Formula	Space group	Functional	Mean atomic volume [A^3/atom]
Zr$_{3}$HfSr$_{4}$O$_{12}$	No. 83	PBEsol	13.7